compound	system	method	remark	result
hydroxylated m-HfO2(-111) slab with 2.3 singly coordinated and 2.3 bridge-bonded OH groups per nm² of surface	surface Hf atom (bonded to 6 O, and to F of the adsorbate; 1.5 Å below the adsorbate-free surface's top heavy atom) beside reacted SF4 (split into F3S (on O) and F (on Hf)), coverage 0.76 per nm²	HSE06 ΔSCF on r2SCAN+rVV10 geometries	its lab check passed, but had no case like this; other products may be lower; less sure for a transition metal in a compound	ΔEB(Hf 4f7/2) relative to the substrate line 0.06 eV
a-Si2N2O whose surface holds 1.7 NH2, 3.4 OH and 3.4 NH per nm²	Hf atom (bonded to 4 Cl, and to 2 N of the surface) of intact adsorbed HfCl4, coverage 0.85 per nm²	r2SCAN ΔSCF on r2SCAN+rVV10 geometries	not checked against measurements; one small patch, and a learned potential made the glass; the surface is metastable, as it has a lower form; less sure for a transition metal in a compound	hafnium 4f7/2 core-electron binding energy shift (ΔCEBE) from Hf bonded to 4 Cl in gaseous HfCl4 -2.01 eV; initial-state contribution to the Hf 4f7/2 core-level shift relative to Hf bonded to 4 Cl in gas-phase HfCl4 -1.04 eV; electronic relaxation part of the hafnium 4f7/2 XPS shift, referenced to Hf attached to 4 Cl in HfCl4 vapour -0.97 eV
ruthenium (0001) bearing a complete H adlayer in the fcc positions	Hf atom (in a molecule with no bond to the surface; bonded to 3 N and 5 C) of intact adsorbed HfCp(NMe2)3, coverage 0.99 per nm²	RPBE ΔSCF on r2SCAN+rVV10 geometries	not checked against measurements; at best metastable, as a reacted form is lower; a charge-transfer final state, so the main line may lie higher; less sure for a transition metal in a compound	core-level Hf 4f7/2 binding-energy shift (relative to Hf bonded to 3 N and 5 C in gaseous HfCp(NMe2)3, after adding the adsorbate-free surface's work function) -0.33 eV